First-principles data

Task: estimate the r2SCAN + SOC result for holes in SrAg2Si2 (I4/mmm) (remark: The undoped crystal's own electrons and holes change the coefficient by 10 μV/K or more up to 10²⁰ per cm³ at 300 K, up to 10²¹ at 600 K and up to 10²¹ at 900 K, and the second set's often at heavier doping and lower temperature too. Those values hang on the overlap, and on giving electrons and holes the same relaxation time. r2SCAN can close a real gap).
Answer: highest power factor over relaxation time (900 K) 0.058 ×10¹⁰ W/(m K² s)

Task: estimate the r2SCAN + SOC result for free holes in Ga2 Ge1 Se1 (I$\bar{4}$2d, tetragonal) (remark: The undoped crystal's own electrons and holes change the coefficient by 10 μV/K or more up to 10¹⁸ per cm³ at 900 K, and the second set's often at heavier doping and lower temperature too. Those values hang on the gap, and on giving electrons and holes the same relaxation time. r2SCAN usually makes a gap too narrow. HSE06 gives these bands a gap of 1.14 eV).
Answer: highest power factor over relaxation time (300 K) 15 ×10¹⁰ W/(m K² s), highest power factor over relaxation time (600 K) 46 ×10¹⁰ W/(m K² s) and highest power factor over relaxation time (900 K) 76 ×10¹⁰ W/(m K² s)